We ran optB86b-vdW on ScSbSe<sub>3</sub> (R3m, rhombohedral) and found that its formation energy per atom is -0.98 eV atom⁻¹.

When Y<sub>16</sub>Si<sub>12</sub>S (P1, triclinic) (without spin polarization) is calculated with DFT-r2SCAN, the formation energy per atom is -0.84 eV atom⁻¹.

We ran DFT-r2SCAN on CrLi<sub>4</sub>O<sub>5</sub> (P-1, triclinic) and found that its formation energy per atom is -2.05 eV atom⁻¹.

When MgLi<sub>2</sub>Si (P-43m, cubic) is calculated with DFT-r2SCAN, the formation energy per atom is -0.27 eV atom⁻¹.

When Er2Hf2O7 (Fd-3m) is calculated with DFT-r2SCAN, the formation energy per atom is -3.86 eV atom⁻¹.

When BiMgVO5 (P21/c) is calculated with r2SCAN+U, the formation energy per atom is -2.33 eV atom⁻¹.

When Cu<sub>8</sub>Ag<sub>16</sub>P<sub>8</sub>SeS<sub>31</sub> (P1, triclinic) is calculated with r2SCANh, the formation energy per atom is -0.33 eV atom⁻¹.

When GeTe<sub>7</sub>Se<sub>8</sub>O<sub>32</sub> (P1, triclinic) is calculated with r2SCANh, the formation energy per atom is -0.90 eV atom⁻¹.

When Ti(CO3)2 (P21/c) is calculated with DFT-r2SCAN, the formation energy per atom is -1.97 eV atom⁻¹.

We ran DFT-PBEsol on α-Ta<sub>5</sub>Si<sub>3</sub> (I4/mcm, tetragonal) and found that its formation energy per atom is -0.63 eV atom⁻¹. Experiment gives it a formation enthalpy of -335 kJ/mol (298 K).

We ran r2SCAN+rVV10 on CO2 (Pa-3) (no spin) and found that its formation energy per atom is -1.38 eV atom⁻¹.

When ScV3O9 (P21/m) is calculated with r2SCAN+rVV10, the formation energy per atom is -2.75 eV atom⁻¹.

We ran r2SCAN+rVV10 on Ca<sub>2</sub>SiO<sub>4</sub> (Imma, orthorhombic) and found that its formation energy per atom is -3.24 eV atom⁻¹. In the lab, Ca2SiO4 (phase not stated) shows a formation enthalpy of -3.333 eV/atom (298 K).

When AlSr<sub>2</sub>SbO<sub>6</sub> (Fm-3m, cubic) is calculated with r2SCAN+rVV10, the formation energy per atom is -2.87 eV atom⁻¹.

When BaMg6Zn2 (P4/mmm) is calculated with DFT-r2SCAN, the formation energy per atom is -0.10 eV atom⁻¹.

We ran HSE06+D3 on ZnCu<sub>2</sub>SiTeS<sub>3</sub> (P1, triclinic) and found that its formation energy per atom is -0.54 eV atom⁻¹.

When BeZnTe<sub>2</sub> (P-4m2, tetragonal) is calculated with DFT-r2SCAN, the formation energy per atom is -0.50 eV atom⁻¹.

When InZn<sub>2</sub>NaTe<sub>4</sub> (I-42m, tetragonal) is calculated with r2SCAN+rVV10, the formation energy per atom is -0.57 eV atom⁻¹.

We ran DFT-r2SCAN on In<sub>3</sub>Ti<sub>4</sub> (I4/mmm, tetragonal) and found that its formation energy per atom is -0.24 eV atom⁻¹.

We ran DFT-r2SCAN on GaCuTeS (Cc, monoclinic) and found that its formation energy per atom is -0.49 eV atom⁻¹.

We ran DFT-r2SCAN on BeFe<sub>4</sub>Si<sub>2</sub>B (I4/mcm, tetragonal) and found that its formation energy per atom is -0.15 eV atom⁻¹.

We ran r2SCAN+rVV10 on HfCuKS<sub>3</sub> (Cmcm, orthorhombic) and found that its formation energy per atom is -1.50 eV atom⁻¹.

When Ni<sub>2</sub>Na<sub>3</sub>SbO<sub>6</sub> (C2/m, monoclinic) is calculated with DFT-r2SCAN, the formation energy per atom is -1.65 eV atom⁻¹.

When orthorhombic Cr<sub>3</sub>C<sub>2</sub> (without spin polarization) is calculated with DFT-r2SCAN, the formation energy per atom is 0.03 eV atom⁻¹. In the lab, Cr3C2 (orthorhombic, Pnma) shows a formation enthalpy of -87.8 kJ/mol (298 K).

When V (C2/m, monoclinic) (without spin polarization) is calculated with DFT-r2SCAN, the formation energy per atom is 0.98 eV atom⁻¹.

We ran DFT-r2SCAN on ZrGe (P213) and found that its formation energy per atom is -0.56 eV atom⁻¹.

When CoV<sub>5</sub> (Cmmm, orthorhombic) is calculated with DFT-r2SCAN, the formation energy per atom is -0.08 eV atom⁻¹.

When CaTm2Te4 (P2/m) is calculated with r2SCAN+rVV10, the formation energy per atom is -1.71 eV atom⁻¹.

We ran DFT-PBEsol on Ti2Ge3Si (Pmma) and found that its formation energy per atom is -0.54 eV atom⁻¹.

We ran DFT-r2SCAN on NbAg8Ge7Si8P24 (Cm) and found that its formation energy per atom is -0.09 eV atom⁻¹.

We ran r2SCAN+rVV10 on K2Cu2GeSe4 (Ibam) and found that its formation energy per atom is -0.72 eV atom⁻¹.

When Ag(SeO3)Br (P-1) is calculated with r2SCAN+rVV10, the formation energy per atom is -0.46 eV atom⁻¹.